Simulation summary

According to RPA+rSE@PBEsol//r2SCAN+rVV10, SiMe3(OMe) adsorbed on hydroxylated α-Al2O3(0001), with 15.3 bridging OH per nm² (molecular adsorbate, areal density 0.73 nm⁻²) (remark: not checked against measurements) has an adsorption energy (negative if bound) of -0.68 eV.